hybrid DFT (HSE06) run on (110) HfN4NbZr2 surface [P4/mmm], 6.7-Å-thick slab finished: computed band gap = 0.00 eV
DFT-PBEsol run on (10-10) Ca3STe2 surface [P6_3/mmc], 11.0-Å-thick slab (remark: doubtful: the cells may differ in a second way, such as a distortion that only some of them made, so their differences needn't come from the stated change) finished: computed band gap = 0.33 eV
BEEF-vdW run on Co3Fe2, (0001) thin film, around 10 Å thick, {111} surface in the parent cubic setting, substitutional Ru on the outermost Fe sites finished: computed band gap = 0.00 eV
rMS-RPBEl run on (110) AgIn5 surface [P4/mmm], 9.2-Å-thick slab finished: computed band gap = 0.00 eV